DFT results

| crystal | space group | system | theory | DOS within ~0.4 eV of E_F [states/eV per atom] |
|---|---|---|---|---|
| Pt2NiTe6 | P-31m | - | DFT-HSE06 | 0.302 |
| α-titanium | P63/mmc | substitutional iridium atom, sublattice concentration 1/36 | DFT-r2SCAN | 1.191 |
| Nb5Au2 | I4/mmm | neutral gold-on-niobium antisite defect (next to 14 Nb), supercell size: 35 atoms | DFT-r2SCAN | 0.803 |
| ZrNbCN | P4mm | - | DFT-r2SCAN | 0.336 |